Computed values

SnSe containing 10^18.93 Na atoms/cm³, grown at 500 °C and anion richness 1 (0 = anion-poor, 1 = anion-rich) by our DFT code (r2SCAN) => log10 p (cm^-3) 20.02, acceptor depth 0.00104 eV, log10 of the compensating charge concentration in cm⁻³ 13.73, chemical-potential supersaturation -0.321 eV
BaPd3 intermetallic [R-3m, #166], interstitial H (H_i) by r2SCAN => binding energy Eb of one inserted H atom 0.52 eV, partial atomic volume of a single added H atom 5.3 Å³
LaNiAl2 intermetallic [Cmcm, #63], (010) facet by r2SCAN => adsorption energy of the undissociated NH3 molecule with the r²SCAN meta-GGA -0.84 eV
H in W (c_Nb = 8 ppm, T = 280 °C) by our DFT code (LDA) => migration energy Em 0.152 eV, binding energy to the trap 0.131 eV, log₁₀[D_app/(m² s⁻¹)] -8.436, log₁₀ Φ (Φ in mol·m⁻¹·s⁻¹·Pa^−0.5) -15.01
Gd2Ni intermetallic [R-3m, #166] by r2SCAN => ρ 7.77 g/cm³, crystal binding energy relative to isolated atoms 4.34 eV per atom, density of states at the Fermi level 0.727 per eV per atom
LiAgF6 (lithium silver fluoride) [R-3, #148] by HSE06 => theoretical band gap 3.4 eV
Al3InAs2Sb2/GaSb (cation first, ε = +0% in GaSb) by PBEsol => abs(ε_barrier) 1.64 %
SnS containing 10^18.53 Tl atoms/cm³, grown at 400 °C and anion richness 1 (0 = anion-poor, 1 = anion-rich) by HSE (33% exact exchange) defect energies in mass action => log10 p (cm^-3) 18.80, log10 of the compensating charge concentration in cm⁻³ 13.33, chemical-potential supersaturation -0.198 eV
Os3Au/Os(0001) at −1.5% strain, 70 °C, 10000 Pa by VASP (RPBE) => lowest energy of exchange with the subsurface layer 2.26 eV, ΔE‡(O + H) 1.44 eV, activation energy for OH + H 1.06 eV, log₁₀ of the cleaning time t_clean in s 6.93
(110) tetragonal Ta5Si3 surface by r2SCAN+rVV10 => surface energy 3.1 J/m2
LaTbNi2Si4 (lanthanum terbium nickel silicide) [Amm2, #38] by r2SCAN (remark: 4f moments left out) => net magnetization 0.0 Bohr magnetons per atom
SiO2: α-quartz with 1 O and 1 P added, and 1 Si removed, in charge state +1, structure 9fc847 by our DFT code (PBEsol) => energy change from the start -2.16 eV
Y4Te3S4 [C2/m, #12] by r2SCAN => formation energy per atom -2.0 eV per atom
ZnBiO2Cl [P21/m, #11] by r2SCAN+D4 => atomic volume 18 Å³ per atom
TbNiSi2 (terbium nickel silicide) [Cmcm, #63] by r2SCAN (remark: 4f levels left out) => theoretical band gap 0.0 eV
LaAlGe (lanthanum aluminum germanide) [I41md, #109], (101) facet by PBE => surface energy 1.0 J/m2